| crystal | symmetry | case | method | surface energy σ [J m⁻²] |
|---|---|---|---|---|
| gamma′-Fe4N | - | (2 1 0) face | r²SCAN | 2.03 |
| Sr2BaSbN | P6_3/mmc | (11-20) face | r²SCAN | 0.83 |
| HgAsP | I212121 | (211) surface | r²SCAN | 0.36 |
| BeB6C | C2/m | (1 0 -1) face | r²SCAN | 2.84 |